{"formula": "the transition state of the gas-phase protolysis TaCp(CO)4 + CH3OH → Ta(CH3O)(CO)4 + CpH", "case": "singlet path", "xc": "ωB97X-D3(BJ)", "Ta-C distance (breaking bond) [Å]": 2.58, "Ta-C Mayer bond order (breaking bond)": 0.88, "H-O distance (breaking bond) [Å]": 1.31, "H-O Mayer bond order (breaking bond)": 0.31, "Ta-O distance (forming bond) [Å]": 2.07, "Ta-O Mayer bond order (forming bond)": 0.59}
{"formula": "S substituting for Co at the Σ3 (112)[1-10] symmetric tilt boundary in fluorite CoSi2", "case": "most compressed Co substitutional site, solute coverage 1/1.04 nm⁻²", "xc": "r²SCAN", "remark": "not checked against measurements", "segregation energy from a substitutional site in bulk CoSi2 (negative if bound) [eV]": 0.75}
{"formula": "amorphous In-Zn mixed oxide with a molar In-to-Zn ratio of 1:5", "case": "In atom (bonded to 5 O; to 4 O without the defect; 2.91 Å from the defect) at interstitial H (charge -1; as a hydroxyl; nearest metals Zn at 2.4 Å, Zn at 2.4 Å, In at 2.6 Å, Zn at 2.7 Å and In at 2.9 Å)", "xc": "HSE06 on r²SCAN geometries", "remark": "such values missed their lab check, which had only other elements; a learned potential made the glass; it may ionize in a larger cell; metals trap two of the electrons, and in HSE06 such forms are almost never as stable as charge +1; the sign means little, as η is near 1", "quadrupole coupling C_Q of ¹¹⁵In [MHz]": 259}
{"formula": "Al (aluminum)", "sg": "No. 225", "case": "Ar–vacancy complex, nearest neighbors of Ar: 12 Al", "xc": "PBEsol on rescaled r²SCAN geometries", "remark": "not checked against measurements; the small cell strains the interstitial, raising its energy", "binding energy of interstitial Ar to the vacancy (positive if they attract, without zero-point energy) [eV]": 3.36, "binding energy of interstitial Ar to the vacancy (positive if they attract, with zero-point energy from r2SCAN) [eV]": 3.36}
{"formula": "bare Ru(0001)", "case": "band of the W-F stretch of F bonded to W (one mode per cell) at the reacting site after the step WF4* → WF3* + F* (earlier: WF6 dissociates at its bond to F, then the fragment gives F to the face), 1.0 nm² cell", "xc": "PBEsol", "remark": "such values missed their lab check in r2SCAN+rVV10; the product may have lower forms", "harmonic wavenumber [cm-1]": 637}
{"formula": "CoSi (cobalt monosilicide)", "sg": "No. 198", "case": "S bound to the Si vacancy, sulfur with 7 Co and 6 Si in its coordination shell", "xc": "r²SCAN", "Bader charge of S [e]": -0.64, "Bader volume of S [Å³]": 12.6}
{"formula": "one adsorbed Cr atom on an Au(111) substrate", "xc": "r²SCAN+rVV10", "distance to the nearest Au atom (at its lowest site) [Å]": 2.65, "height above the clean surface's outermost atom (at its lowest site) [Å]": 1.99, "Bader charge (at its lowest site) [e]": 0.76, "magnitude of its Hirshfeld spin moment (at its lowest site) [μB]": 4.53, "energy in the hcp hollow less that in the fcc hollow [eV]": 0.021}
{"formula": "gaseous Mo(acac)3", "case": "name: tris(acetylacetonato)molybdenum", "xc": "ωB97X-D3(BJ)", "Mo-O distance (center to ligand) [Å]": 2.098, "smallest O-Mo-O angle [degrees]": 86, "largest O-Mo-O angle [degrees]": 178}
{"formula": "silicon (111) surface, initially bare with a (2×2) adatom and rest-atom structure, with 3.9 × 10¹⁴ F atoms/cm² adsorbed", "case": "reaction F(g) → F(surface), surface unit cell of 1.53 nm²", "xc": "rev-vdW-DF2//r²SCAN+rVV10", "remark": "r2SCAN+rVV10 missed its lab check on metals", "mean reaction energy (from zero up to this coverage) [eV]": -5.75}
{"formula": "interstitial hydrogen near the interfaces of SiO2 with the two polar faces of Al0.25Ga0.75N", "case": "3.4 Å into the Al0.25Ga0.75N from interface 1, the metal face, (0001), of Al0.25Ga0.75N against SiO2, bonded to 1 N at charge +1, bonded to 2 Al + 1 Ga at charge -1, Fermi level at the VBM of Al0.25Ga0.75N, against H2 molecules", "xc": "r²SCAN", "remark": "one site in one model; its depth differs with its charge; not checked against measurements", "formation energy (charge +1) [eV]": -0.28, "formation energy (charge -1) [eV]": 4.15}
{"formula": "NH2 adsorbed on Rh(211) precovered with 1.7 acac per nm²", "case": "1.78 nm² cell, acac: acetylacetonate", "xc": "rev-vdW-DF2", "remark": "this method missed its lab check on clean surfaces", "formation energy (against NH3(g) and H2(g)) [eV]": -0.92}
{"formula": "InAlP2", "sg": "No. 115", "case": "substitutional C impurity at the In site (C_In)", "xc": "r²SCAN with HSE06 band edges", "remark": "this method missed its lab check", "highest stable charge [e]": 1, "lowest stable charge [e]": -1}